First-principles data

1. SeO2 (Aea2): LDA+SOC mean electron mass 1.30 m_e
2. Mg₂HgZnS₄ (I4̄2m): SCAN+rVV10 mean electron mass 0.22 m_e